{"formula": "MgO", "case": "magnesium vacancy, charge +2, spin 2, about D4h symmetry, nucleus: Mg with 6 O at 2.06 to 2.11 Å, 4.74 Å from the atom with the most spin, mean of 2 alike", "xc": "hybrid DFT (HSE06)", "remark": "HSE06, which gave the structure, may spread the hole too far; the isotropic part lacks core polarization", "²⁵Mg principal hyperfine coupling constant of smallest magnitude [MHz]": 0.25, "intermediate-magnitude principal value of the ²⁵Mg hyperfine tensor [MHz]": 0.56, "²⁵Mg principal hyperfine coupling constant of largest magnitude [MHz]": 0.56}